At the r2SCAN+U level, iron difluoride (Pbca) shows a convex hull distance ΔE_hull of 29 meV per atom and a mass density of 4.60 g/cm^3. When FeF2 (rutile, P42/mnm) is measured, the density is 4.28 g/cm³.
At the r²SCAN level, Sc₂AgS₄ (Fd3̄m) shows a shear modulus of elasticity of 16.3 GPa, an elastic modulus (E) of 45.4 GPa, a Poisson's ratio of 0.40, a mass density of 3.56 g/cm^3, a bulk modulus of elasticity of 72.2 GPa and a universal elastic anisotropy index of 0.73.
At the r²SCAN level, Rh₃CoSb₄ (Pm) shows a nearest-neighbour Co–Sb distance of 2.61 Å and a nearest-neighbour Rh–Sb distance of 2.64 Å.
At the r2SCAN+rVV10 level, SnHgK₂Te₄ (I4̄2m) shows a V_zz(K) of 1.22 ×10²¹ V/m², a η of the EFG at K of 0.32, an abs(C_Q) for K of 1.77 MHz, a highest-frequency K NQR line of 0.901 MHz, a V_zz(Sn) of -1.06 ×10²¹ V/m² and a η of the EFG at Sn of 0.00.
According to r2SCAN+rVV10, K2USe3 (C2/m) has a volume per atom of 30.6 Å3/atom.
At the r²SCAN level, Sr3In (P4/mmm) shows an absorptive part of the interband relative permittivity at 0.5 eV of 68, an absorptive part of the interband relative permittivity at 0.75 eV of 45, an absorptive part of the interband relative permittivity at 1 eV of 24, an absorptive part of the interband relative permittivity at 1.25 eV of 15, an absorptive part of the interband relative permittivity at 1.5 eV of 10 and an absorptive part of the interband relative permittivity at 2 eV of 5.2.
At the r²SCAN level, RuV₈ (I4/mmm) shows a CIELAB lightness L* of 81, a CIELAB a* (+ red, − green) of 0.00, a CIELAB b* of 4 and a C* of 4.
At the r²SCAN level, GaZn₂AgBa (Imm2) shows a ΔE_f of -0.28 eV/atom.
According to r²SCAN, Y₆SbP₂S₃ (C2/m) has an ε′(633 nm) of 3.0 and an imaginary relative permittivity (2nk) at 633 nm of 2.5.
According to r2SCAN+rVV10, C₂H₆NaO₃PSe (P2₁/c) has an average volume of sodium atoms by Bader partitioning of 8.8 Å^3, an average volume of hydrogen atoms by Bader partitioning of 6.3 Å^3, an average volume of carbon atoms by Bader partitioning of 10.3 Å^3, an average volume of phosphorus atoms by Bader partitioning of 5.1 Å^3, an average volume of oxygen atoms by Bader partitioning of 17.3 Å^3 and an average volume of selenium atoms by Bader partitioning of 32.4 Å^3.
According to r²SCAN, Zn₃Ru₂Y₂ (C2/m) has a ΔE_f of -0.31 eV/atom.
According to r²SCAN, Al₅Co₄Mn (P4/mmm) has a Mn 3d partial density of states at the Fermi level per eV per Mn atom of 0.67, a Co 3d partial density of states at the Fermi level per eV per Co atom of 0.37 and an Al 3p partial density of states at the Fermi level per eV per Al atom of 0.11.
According to r²SCAN, Ra2PtH4 (I4/mmm) has a V_zz(Ra) of 7.41 ×10²¹ V/m² and a η of the EFG at Ra of 0.00.
According to r²SCAN, MgAu6Sb (P4/mmm) has a mean ε2 over 800–2500 nm (interband only, no Drude term) of 49.
According to r²SCAN, Zn₅Au₂Mn (I4/mmm) has a compression modulus of 107 GPa.
According to r²SCAN, Fe₃VAs₄ (Pm) has a V_zz(V) of -2.35 ×10²¹ V/m², a η of the EFG at V of 0.86, an abs(C_Q) for V of 2.96 MHz and a highest-frequency V NQR line of 0.584 MHz.
According to r2SCAN+U, CrFeCa₂O₅ (Pnma) has an average Bader charge of Ca of 1.58 e, an average Bader charge of Fe of 1.76 e, an average Bader charge of Cr of 1.86 e and an average Bader charge of O of -1.36 e.
According to r2SCAN+rVV10 shifted to the HSE06 gap, KAuTe (Pmma) has a refractive index for 589 nm light polarised parallel to the a-axis of 4.29, a n (E ∥ b, λ = 589 nm) of 2.13 and a n_c(589 nm) of 3.37.
At the r2SCAN+rVV10 level, Y₄Sb₂AsSe (P2/m) shows an ε′(633 nm) of 8.8 and an imaginary relative permittivity (2nk) at 633 nm of 8.1.
At the r²SCAN level, VCdCsO₄ (P2₁) shows a ΔE_f of -2.19 eV/atom.
At the r²SCAN level, CsAuI₄O₁₂ (C2) shows an average volume of cesium atoms by Bader partitioning of 33.0 Å^3, an average volume of gold atoms by Bader partitioning of 19.6 Å^3, an average volume of iodine atoms by Bader partitioning of 17.5 Å^3 and an average volume of oxygen atoms by Bader partitioning of 16.0 Å^3.
At the r2SCAN+rVV10 level, NpSr₃Na₂S₆ (C2/m) shows a volume per atom of 24.8 Å3/atom.
According to r²SCAN, Sc₂La (R3̄m) has an average volume of lanthanum atoms by Bader partitioning of 35.0 Å^3 and an average volume of scandium atoms by Bader partitioning of 21.8 Å^3.
At the r2SCAN+rVV10 level, Fr2LiYBr6 (Fm-3m) shows an average Bader charge of Fr of 0.86 e, an average Bader charge of Li of 0.92 e, an average Bader charge of Y of 2.08 e and an average Bader charge of Br of -0.79 e.
At the r²SCAN level, RuSeS (Pmn2₁) shows an electron effective mass of 0.59 m₀.
At the r²SCAN level, Ag₂Y₃Ca (Pmc2₁) shows a volume per atom of 27.9 Å3/atom.
At the r²SCAN level, AgRhY₂ (P4/mmm) shows a theoretical E_gap of 0.00 eV.
At the r²SCAN level, Ni₃Mn (I4/mmm) shows a nearest-neighbour Mn–Ni distance of 2.51 Å and a d_NN(Ni–Ni) of 2.51 Å.
According to r²SCAN, IrMg₂P (Amm2) has an average Bader charge of Mg of 1.60 e, an average Bader charge of Ir of -2.08 e and an average Bader charge of P of -1.13 e.
At the r²SCAN level, CoMgY₂C (P4/mmm) shows a ΔE_f of -0.22 eV/atom.
According to r2SCAN+U, ordered Na₁.₅Li₀.₅NpO₃ (C2/m) has a magnetization of 0.42 T.
According to r2SCAN+SOC, SnRu₂Mg (Fm3̄m) has a Ru orbital moment for magnetization along the a axis of 0.035 Bohr magnetons.